DFT results

r²SCAN gives Pt$_2$SeS [P$\bar{4}$m2, no. 115] a specific isochoric heat capacity c$_v$ at T = 298 K of 0.180 J/g·K.

r²SCAN gives KLuS$_2$ [R$\bar{3}$m, no. 166] a specific isochoric heat capacity c$_v$ at T = 298 K of 0.336 J/g·K.

r2SCAN+U+rVV10 predicts that molysite (FeCl$_3$) [R$\bar{3}$, no. 148] has a specific isochoric heat capacity c$_v$ at T = 298 K of 0.568 J/g·K.

r2SCAN+rVV10 predicts that Pt$_2$SnO$_6$ [C2/m, no. 12] has a specific isochoric heat capacity c$_v$ at T = 298 K of 0.263 J/g·K.

r2SCAN+U gives NiAlCrO$_4$ [P4$_1$22, no. 91] a specific isochoric heat capacity c$_v$ at T = 298 K of 0.605 J/g·K.

r2SCAN+rVV10 gives RbAgZrSeS$_2$ [P2$_1$/m, no. 11] a specific isochoric heat capacity c$_v$ at T = 298 K of 0.330 J/g·K.

r²SCAN gives SrGeO$_3$ [C2/c, no. 15] a specific isochoric heat capacity c$_v$ at T = 298 K of 0.463 J/g·K.

r2SCAN+U predicts that Sr3Fe2(SeO3)6 [R-3c] has a specific isochoric heat capacity c$_v$ at T = 298 K of 0.491 J/g·K.

r2SCAN+rVV10 predicts that KNdSiS$_4$ [P2$_1$, no. 4] has a specific isochoric heat capacity c$_v$ at T = 298 K of 0.454 J/g·K.

r2SCAN+rVV10 gives Bi$_2$OF$_4$ [C2/c, no. 15] a specific isochoric heat capacity c$_v$ at T = 298 K of 0.303 J/g·K.

r²SCAN predicts that AgScZrS$_4$ [Imma, no. 74] has a specific isochoric heat capacity c$_v$ at T = 298 K of 0.427 J/g·K.

r²SCAN predicts that roquesite (CuInS$_2$) has a specific isochoric heat capacity c$_v$ at T = 298 K of 0.377 J/g·K.

r2SCAN+rVV10 predicts that Ca$_5$MgTe$_6$ [C2/m, no. 12] has a specific isochoric heat capacity c$_v$ at T = 298 K of 0.292 J/g·K.

r²SCAN gives LiLuSiO4 [Pnma] a specific isochoric heat capacity c$_v$ at T = 298 K of 0.452 J/g·K.

r2SCAN+U predicts that NbVF$_6$ [P$\bar{1}$, no. 2] has a specific isochoric heat capacity c$_v$ at T = 298 K of 0.652 J/g·K.

r2SCAN+rVV10 gives Sr$_2$MgBi$_2$ [Cmc2$_1$, no. 36] a specific isochoric heat capacity c$_v$ at T = 298 K of 0.196 J/g·K.

r²SCAN gives SrUO4 [R-3m] a specific isochoric heat capacity c$_v$ at T = 298 K of 0.307 J/g·K.

r2SCAN+U predicts that perovskite InCrO$_3$ has a specific isochoric heat capacity c$_v$ at T = 298 K of 0.438 J/g·K.

r2SCAN+rVV10 predicts that AgGaTeS [Cc, no. 9] has a specific isochoric heat capacity c$_v$ at T = 298 K of 0.278 J/g·K.

r²SCAN gives kyanite-type Al2GeO5 [P-1] a specific isochoric heat capacity c$_v$ at T = 298 K of 0.629 J/g·K.

r²SCAN gives LaInPO [R$\bar{3}$m, no. 166] a specific isochoric heat capacity c$_v$ at T = 298 K of 0.299 J/g·K.

r2SCAN+U predicts that SrMnSeO$_6$ [P312, no. 149] has a specific isochoric heat capacity c$_v$ at T = 298 K of 0.501 J/g·K.

r2SCAN+rVV10 gives Mg$_3$TeSe$_2$ [Cc, no. 9] a specific isochoric heat capacity c$_v$ at T = 298 K of 0.386 J/g·K.

r²SCAN predicts that Mg$_2$GaPN$_4$ [Pmn2$_1$, no. 31] has a specific isochoric heat capacity c$_v$ at T = 298 K of 0.621 J/g·K.